formula	space group	system	method	result
Rb2O8IBr	I-4m2	at 10 GPa	hybrid DFT (HSE06)	theoretical smallest direct gap 4.751 eV
lead cadmium selenide (PbCd4Se5)	Imm2	-4.5% uniaxial strain along [001]	hybrid DFT (HSE06)	volume 30.7 Å³/atom
AuBiO2	P21/m	-	PBEsol+U+D3	volume 17.0 Å³/atom
C26H12Se8	P-1	on the lattice of C26H12S8	HSE06+D3(BJ)	theoretical smallest direct gap 2.009 eV